When a neutral Ge atom on Si's site in clean Si(001) 2×1 surface terminated by two atomic layers of Ge (A = 2.36 nm² per surface cell) is calculated with r2SCAN+rVV10 (remark: this method missed its lab check), the segregation energy from layer 9 to layer 3 (between dimer rows), negative if favorable is -0.03 eV, the energy of the atom in the third layer under a dimer row relative to the ninth layer is -0.02 eV, the segregation energy from layer 9 to layer 4 (between dimer rows), negative if favorable is -0.03 eV, the segregation energy from layer 9 to layer 4 (beneath a dimer row), negative if favorable is 0.02 eV and the segregation energy from the ninth to the sixth atomic layer, negative if favourable is 0.00 eV.